According to DFT-r2SCAN, Ni3AlO6 (R3) has an energy of formation of -1.59 eV/atom. At the r²SCAN+rVV10 level, GaAsSe (Pnma) shows an energy of formation of -0.45 eV/atom. According to DFT-r2SCAN, BaZn (Pm3̄m) has an energy of formation of -0.16 eV/atom. According to DFT-HSE06, SrV₄O₈ (C2/m) has an energy of formation of -2.75 eV/atom.